Calculated properties

[r²SCAN with spin-orbit coupling, ΔSCF scaled to measurement] Ba₂Sc₂(B₂O₅)(BO₃)₂ (P2₁/c, No. 14): E_abs(Pb²⁺, A band) = 4.86 eV